Calculated properties

formula & space group & case & functional & remark & result \\
\hline
wurtzite aluminum nitride & - & N self-interstitial paired with the N self-interstitial, charge -1, C1 symmetry, local vibrational mode: the 3rd highest of 3 found about its light atoms & r²SCAN & the defect has a further local mode, which wasn't calculated & isotope shift of the harmonic wavenumber (¹⁵N in place of ¹⁴N at both of the defect's N) -12.5 cm-1 \\
2H-molybdenum disulfide & P6₃/mmc, #194 & Re atom occupying a Mo lattice site paired with a N atom occupying a S lattice site, 2H polytype, at the measured lattice, charge 0, Cs symmetry, local vibrational mode: the highest of 4 & r²SCAN & - & isotope shift of the harmonic wavenumber (¹⁵N in place of ¹⁴N at the defect's N) -17.5 cm-1 \\
monoclinic HfO2 & P21/c & La on Hf's site next to interstitial H, charge -2, C1 symmetry, local vibrational mode: the 3rd highest of 3 & r²SCAN & - & isotope shift of the harmonic wavenumber (¹⁸O in place of ¹⁶O at an O 2.30 Å from the defect's H) -3.6 cm-1 \\
4H-silicon carbide & - & F interstitial defect paired with a S atom occupying a C lattice site, 4H polytype, charge +1, Cs symmetry, local vibrational mode: the only one found about its light atoms, mostly of atoms other than the defect's F, in a phonon gap & r²SCAN & its lab check passed, but had no case like this; further local modes may be missing & isotope shift of the harmonic wavenumber (¹³C in place of ¹²C at a C 2.29 Å from the defect's F) -17.3 cm-1 \\
CuAu-I ordered InGaAs2 & P-4m2 & C on As's site next to Te on As's site, In and Ga in alternate (001) planes (the real alloy is mostly random), charge 0, Cs symmetry, local vibrational mode: the highest of 3, mainly a stretch of Ga-C & r²SCAN & - & isotope shift of the harmonic wavenumber (¹³C in place of ¹²C at the defect's C) -21.0 cm-1 \\
zinc blende gallium arsenide & - & Li interstitial defect paired with a Mg atom occupying a Ga lattice site, charge 0, C2v symmetry, local vibrational mode: the highest of 6, shared by the defect's Mg and Li & r²SCAN & - & isotope shift of the harmonic wavenumber (⁶Li in place of ⁷Li at the defect's Li) 24.9 cm-1; isotope shift of the harmonic wavenumber (²⁶Mg in place of ²⁴Mg at the defect's Mg) -2.1 cm-1 \\
baddeleyite (zirconia) & - & Y atom occupying a Zr lattice site paired with a N atom occupying an O lattice site, charge +1, at a 3-fold site of O, C1 symmetry, local vibrational mode: the only one, mainly a stretch of O-N & r²SCAN & its lab check passed, but had no case like this & isotope shift of the harmonic wavenumber (¹⁵N in place of ¹⁴N at the defect's N) -17.9 cm-1; isotope shift of the harmonic wavenumber (¹⁸O in place of ¹⁶O at an O 1.39 Å from the defect's N) -24.6 cm-1 \\
diamond-cubic Ge & Fd-3m & N on Ge's site next to interstitial O, at the measured lattice, charge 0, C1 symmetry, local vibrational mode: the highest of 4, an asymmetric Ge-O-Ge stretch & r²SCAN & the cell may be too small & isotope shift of the harmonic wavenumber (¹⁸O in place of ¹⁶O at the defect's O) -42.8 cm-1 \\
wurtzite gallium nitride & - & Mg atom occupying a Ga lattice site paired with a Li atom occupying a Ga lattice site, charge -1, C1 but nearly Cs symmetry, local vibrational mode: the highest of 5, mostly of atoms other than the defect's Li, in a phonon gap & r²SCAN & its lab check passed, but had no case like this; a nearby empty level may soften the modes too much & isotope shift of the harmonic wavenumber (⁶Li in place of ⁷Li at the defect's Li) 2.6 cm-1 \\
bixbyite indium oxide & - & Zn atom occupying an In lattice site paired with a N atom occupying an O lattice site, charge +4, C1 symmetry, local vibrational mode: the highest of 4 found about its light atoms & r²SCAN & its lab check passed, but had no case like this; the defect has a further local mode, which wasn't calculated & isotope shift of the harmonic wavenumber (¹⁵N in place of ¹⁴N at the defect's N) -23.8 cm-1; isotope shift of the harmonic wavenumber (¹⁸O in place of ¹⁶O at an O 1.25 Å from the defect's N) -23.1 cm-1 \\
bixbyite scandium oxide & - & H interstitial defect paired with a Mg atom occupying a Sc lattice site, charge 0, C1 symmetry, local vibrational mode: the 2nd highest of 3, a bend or wag of H across its bond to O & r²SCAN & - & isotope shift of the harmonic wavenumber (D in place of the defect's H) -328.6 cm-1; harmonic H/D wavenumber ratio (D in place of the defect's H) 1.381 \\
alpha-Al2O3 & R-3c & C on Al's site next to La on Al's site, charge -1, C1 symmetry, local vibrational mode: the 2nd highest of 2, an asymmetric O-C-O stretch & r²SCAN & its lab check passed, but had no case like this & isotope shift of the harmonic wavenumber (¹³C in place of ¹²C at the defect's C) -21.6 cm-1 \\
HfZrO4 & Pc & N on O's site next to W on Hf's site, polar orthorhombic phase, Hf and Zr in alternate (001) planes, charge +3, at a 3-fold site of O, C1 symmetry, local vibrational mode: the highest of 2, mainly a stretch of W-N & r²SCAN & its lab check passed, but had no case like this; the structure may be metastable in r2SCAN & isotope shift of the harmonic wavenumber (¹⁵N in place of ¹⁴N at the defect's N) -24.2 cm-1; isotope shift of the harmonic wavenumber (¹⁸O in place of ¹⁶O at an O 1.46 Å from the defect's N) -2.9 cm-1 \\
α-quartz germanium dioxide & - & Si atom occupying a Ge lattice site paired with a Hf atom occupying a Ge lattice site, charge 0, C1 symmetry, local vibrational mode: the highest of 9 & r²SCAN & its lab check passed, but had no case like this; may lie within the host's longitudinal optical band & isotope shift of the harmonic wavenumber (³⁰Si in place of ²⁸Si at the defect's Si) -9.0 cm-1; isotope shift of the harmonic wavenumber (¹⁸O in place of ¹⁶O at an O 1.62 Å from the defect's Si) -8.2 cm-1 \\
hexagonal lanthanum oxide & - & La monovacancy paired with an Al atom occupying a La lattice site, charge -3, C1 but nearly Cs symmetry, local vibrational mode: the 3rd highest of 4 & r²SCAN & its lab check passed, but had no case like this & isotope shift of the harmonic wavenumber (¹⁸O in place of ¹⁶O at an O 1.81 Å from the defect's Al) -11.3 cm-1 \\
tungstenite (tungsten disulfide) & P6₃/mmc, #194 & H interstitial defect paired with a N atom occupying a S lattice site, 2H polytype, at the measured lattice, charge 0, C3v symmetry, local vibrational mode: the 3rd highest of 4 & r²SCAN & - & isotope shift of the harmonic wavenumber (D in place of the defect's H) -19.6 cm-1; harmonic H/D wavenumber ratio (D in place of the defect's H) 1.032; isotope shift of the harmonic wavenumber (¹⁵N in place of ¹⁴N at the defect's N) -18.4 cm-1 \\
C-type yttrium oxide & - & O self-interstitial paired with a H interstitial defect, charge -1, C1 symmetry, local vibrational mode: the 2nd highest of 5, a bend or wag of H across its bond to O & r²SCAN & - & isotope shift of the harmonic wavenumber (D in place of the defect's H) -488.8 cm-1; harmonic H/D wavenumber ratio (D in place of the defect's H) 1.409 \\
zinc blende boron arsenide & - & H interstitial defect paired with a Si atom occupying an As lattice site, charge 0, Cs symmetry, local vibrational mode: the 8th highest of 9, in a phonon gap & r²SCAN & its lab check passed, but had no case like this & isotope shift of the harmonic wavenumber (³⁰Si in place of ²⁸Si at the defect's Si) -5.8 cm-1 \\
cubic carbon & Fd3̄m, #227 & B substitutional paired with an Al substitutional, charge +1, nearly C3v symmetry, local vibrational mode: the 2nd highest of 2 & r²SCAN & - & isotope shift of the harmonic wavenumber (¹⁰B in place of ¹¹B at the defect's B) 20.9 cm-1 \\